DFT results

compound, system, theory, remark, result
Ru diffusion along the coincidence interface of Rh(111) with β-Si3N4(0001), "matched at 25:3 surface cells, rotated by 30°, Si3N4 strained by 2% and 2%", RPBE, the same calculation in r2SCAN missed its lab check; an idealized interface; not relaxed in its magnetic state, "activation energy in the easiest direction minus the bulk value -0.86 eV; activation energy in the easiest direction minus the bulk value, plus the segregation energy -0.93 eV"
Ta self-diffusion along the Σ7 (321)[-111] symmetric tilt grain boundary in bcc Ta, -, r2SCAN, "this method missed its lab check; metastable, as the host can rebuild around the defect; may depend on the cell's width", activation energy in the easiest direction minus the bulk value -1.80 eV
Bi diffusion along the coincidence interface of Rh(111) with O-terminated α-quartz SiO2(0001), "matched at 13:4 surface cells, rotated by 13.9°, SiO2 strained by -1.5% and -1.5%", r2SCAN, "this method missed its lab check; an idealized interface; metastable, as the host can rebuild around the defect; the defect probably lies lower away from the interface; may depend on the cell's width", "activation energy in the easiest direction minus the bulk value -0.57 eV; activation energy in the easiest direction minus the bulk value, plus the segregation energy -2.41 eV"
W diffusion along the Σ17 (530)[001] symmetric tilt grain boundary in bcc Mo, -, RPBE, the same calculation in r2SCAN missed its lab check; may depend on the cell's width, "activation energy in the easiest direction minus the bulk value -1.71 eV; activation energy in the easiest direction minus the bulk value, plus the segregation energy -1.70 eV"